{"formula": "Si(100)-(2×1), with one Cl on each dimer atom, after replacing 3.4 Cl per nm² by F", "case": "1.18 nm² cell", "xc": "r2SCAN+rVV10", "remark": "this method missed its lab check on level shifts", "valence band edge of the top half of the slab, referenced to the vacuum level [eV]": -6.42, "CBM of the slab's upper half vs. vacuum [eV]": -5.15}